Simulation summary

PET-OMat-S+D3(BJ) (machine-learned potential) predicts that CaZnAsI (R-3m, no. 166) (remark: without LO-TO splitting) has a top optical phonon of 253 cm⁻¹.
PBEsol+SOC predicts that Ti2CuAl3 intermetallic (R-3m, no. 166) (+2.25% biaxial strain in the (11-20) plane) has a net moment of 0.1 μB per atom.
mTASK predicts that the platinum palladium selenide PtPdSe4 (C2/m, no. 12) (-1.5% biaxial strain in the (100) plane) has a density of states within about 0.2 eV of the Fermi level of 0.241 states/eV per atom.
PET-OMAD-S+D3(BJ) (machine-learned potential) gives In2STeSe (Cc, no. 9) a shear modulus (Hill average) of 17.59 GPa, a Young's modulus (Hill average) of 44.70 GPa, a highest zone-centre vibration of the computed cell of 329.3 cm⁻¹, an energy of mixing from In2STe2 and In2SSe2 in the Imm2 structure of 1.503 meV/atom, a Poisson's ratio (Hill average) of 0.270 and a longitudinal speed of sound in a polycrystal of 3.162 km/s.
PBEsol+SOC gives CrAlS3 (Cmc21) a net moment of 0.6 μB per atom.
DFT (PBEsol) gives Y2Mn2CoCuGe4 (C222, no. 21) an energy of formation of -0.5 eV per atom.
TM predicts that InBSb2 (P-4m2, no. 115) (+2% uniaxial strain along [100], other dimensions held) has a density of states within about 0.2 eV of the Fermi level of 0.142 states/eV per atom, an energy relative to the unstrained cell of 2.191 meV/atom and a uniaxial stress, positive in tension of 1.574 GPa.
PET-OMat-S (machine-learned potential) gives YIn4N5 (I-4m2) (remark: without LO-TO splitting) a top optical phonon of 578 cm⁻¹.